First-principles data

PBEsol predicts that CsRb2KH4 [P4/mmm] (-1.5% biaxial strain in the (001) plane) (remark: without LO-TO splitting) has a highest zone-center phonon frequency of 669 cm-1.

HSE12 gives ZnPt2Si2 [C2/m] (remark: without LO-TO splitting) a highest zone-center phonon frequency of 459 cm-1.